Computed values

The band of the Si-O stretch of OH bonded to Si (mixed with the motion of the slab's own bonds; the higher in wavenumber of 2 such; one mode per cell) at the reacting site after the step O-H* + SiH3(NiPr2) → O-SiH3* + HNiPr2 on low-cristobalite SiO₂(101) (single-silanol coverage: 4.9 nm⁻²) (computational cell 1.6 nm² in area) was studied in DFT-PBEsol (remark: another conformer than in r2SCAN+rVV10; the product may have lower forms), where its average length of the stretching bonds equals 1.628 Å. Within ωB97M-V/SMD//B3LYP-D4, the third intermediate (INT3) in the aqueous cleavage of the Ta-O bond of TaO(OH)₂-OTaO(OH)₂, a cluster model of Ta₂O₅, by the HF₂⁻ anion (6 further explicit waters, etchant at 1 mol/L, a path on which the metal first binds the new group; at this point: with the bond whole and a new group other than water on the metal) is found to have a Wiberg bond index of the Ta–O bond to the leaving group of 0.46, an intrinsic atomic orbital partial charge on the central tantalum atom of 1.97 e and a leaving O atom charge (IAO) of -0.82 e. Be on B's site next to O on N's site in h-BN (space group P63/mmc) (at the measured lattice, charge 0, atom: Be with 2 N at 1.53 Å and 1 O at 1.58 Å, part of the defect) was studied in HSE06 ΔSCF on r2SCAN geometries (remark: such values missed their lab check, which had only other elements), where its Be 1s binding energy minus that of beryllium substituting for boron in charge state -1 equals 2.52 eV. the reaction AlI2* + NiCl2* → AlClI2* + NiCl* on Al-terminated Ni2Al3(10-11) was studied in harmonic transition-state theory on r2SCAN+rVV10//rev-vdW-DF2 (remark: the same calculation in rev-vdW-DF2 missed its lab check on barriers; close to its periodic image, so may depend on the cell's size; the barrier may be far too high, as the top wasn't joined to the reactant; no saddle, as the path falls straight to the products), where its log10 of the forward rate constant in site⁻¹ s⁻¹ at 200 °C and unit coverages equals 6.5, its log10 of the forward rate constant in site⁻¹ s⁻¹ at 300 °C and unit coverages equals 7.5, its log10 of the forward rate constant in site⁻¹ s⁻¹ at 400 °C and unit coverages equals 8.2 and its log10 of the reverse rate coefficient in s⁻¹ per surface site at 300 °C, for unit coverages of the reacting species equals 4.9. Within DFT (LDA), planar-constrained hexagonal h-GaN with 4.17% of the cations replaced by Be and 4.17% by Zr (zero stress, one Ga₄₄Be₂Zr₂N₄₈ special quasirandom structure (SQS)) (remark: not checked against measurements) is found to have an a lattice parameter of 3.276 Å and a c of 4.692 Å. Within DFT-r2SCAN, arsenic at the Σ11 (332)[1-10] symmetric tilt boundary of body-centered cubic Mo (solute at the most compressed Mo site of the GB, 1 atom per 0.93 nm²) (remark: this method missed its lab check) is found to have a ΔE_seg (bulk Mo substitutional reference, negative = exothermic segregation) of -0.49 eV. An O atom (bonded to 4 In; 3.34 Å from the defect) at an O vacancy (charge 0; the missing O was bonded to 4 In; nearest metals In at 1.7 Å, In at 2.0 Å, In at 2.5 Å, In at 2.9 Å and Zn at 3.7 Å) in non-crystalline In–Ga–Zn oxide with [In]:[Ga]:[Zn] = 10:1:1 was studied in HSE06 on r2SCAN geometries (remark: such values missed their lab check; a learned potential made the glass; the sign means little, as η is near 1), where its ¹⁷O NMR quadrupolar coupling parameter C_Q equals 2.55 MHz. The point defect Na(Ba) in rhombohedral BaTiO₃ was studied in r2SCAN with HSE06 band edges (remark: a further charge may be stable; this method missed its lab check), where its highest stable defect charge state equals 1 e and its lowest stable charge state equals -1 e. Within harmonic transition-state theory on RPBE//rev-vdW-DF2, the reaction cyclo[C(CH3)CH2CH2CHCH]* → MeCpH* + H* on Rh(100) (MeCpH: 1-methylcyclopentadiene) is found to have a log10(k1/s⁻¹), forward step, T = 200 °C of 10.1, a log10(k1/s⁻¹), forward step, T = 300 °C of 10.5, a log10(k1/s⁻¹), forward step, T = 400 °C of 10.8 and a log10 of the reverse rate coefficient in s⁻¹ per surface site at 300 °C, for unit coverages of the reacting species of 6.9. Within r2SCAN+rVV10, the band of the bend of CH bonded to two C, Pt and Ru (mixed with the C-C stretch of CH bonded to two C, Pt and Ru; the 2nd highest in wavenumber of 8 such; 2 modes per cell) at the reacting site after the step Pt(MeCp)Me3 → C9H15Pt* + H* (Pt(MeCp)Me3 dissociates at a C-H bond of the ring's methyl) on clean Ru(0001) (computational cell 1.0 nm² in area) (remark: not checked against measurements; the product may have lower forms) is found to have an integrated IR absorption intensity per cell, polarised along the surface normal of 2.7 km/mol. Within B3LYP-D4/C-PCM, the second transition state in the aqueous oxidation of the Si-Si bond of Si(OH)3-Si(SiH3)(GeH3)2 (a cluster model of SiGe) by HO2⁻ (3 further explicit waters, etchant at 1 mol/L, multistep oxidation; at this point: Si-O forms, Si-Si breaks, O-O breaks and H transfer) is found to have a Si–Si distance to the leaving group of 2.480 Å and a magnitude of the imaginary frequency ν‡ of 445 cm^-1. Within r2SCAN+rVV10 with HSE06 band edges, vanadium replacing magnesium in ordered Mg₀.₅Zn₀.₅Se (space group P-4m2) (ordered alloy) (remark: less sure for a partly filled d or f shell; a charge may not be stable; the host's gap may be too narrow; this method missed its lab check) is found to have a trap level Et − Ev (+/2+) of 0.07 eV and a trap depth Ec − Et (+/2+) of 2.87 eV. Within LAK on r2SCAN geometries, an In atom (bonded to 6 O at 2.11 to 2.36 Å) in non-crystalline In–Ga–Zn oxide with [In]:[Ga]:[Zn] = 5:1:6 (defect-free, melt-quenched sample 7) (remark: such values missed their lab check, which had only other elements; a learned potential made the glass; the sign means little, as η is near 1) is found to have a QCC C_Q for In-115 of 168 MHz. Within ωB97M-V//ωB97X-D3(BJ), the breakup of the free AsCl₂(NiPr₂)⁻ ion into separated AsCl₂ and NiPr₂⁻ fragments (remark: not checked against measurements) is found to have a ΔE_diss(0 K) of 3.12 eV. Al(dmap)I adsorbed on Al/Cu-terminated η2-CuAl(001) (axes b < c < a) (dmap: 1-dimethylamino-2-propoxide) was studied in rev-vdW-DF2, where its Bader net charge Q_ads equals -0.70 e, its work function change upon adsorption at one adsorbate per 1.23 nm² equals -1.40 eV and its maximum harmonic vibrational wavenumber of the adsorbate equals 3048 cm^-1. Within RPBE on r2SCAN geometries, the point defect Y(Ru) in RuAl (space group Pm-3m) (remark: not checked against measurements) is found to have a heat of solution of yttrium (references: bulk Y and bulk Ru) of 1.49 eV.